- A15 V3Co, As-for-Co substitution (As_Co), 1 in 8: optB88-vdW (remark: doubtful: it includes the strain energy of another functional's geometry) energy of substitution -0.38 eV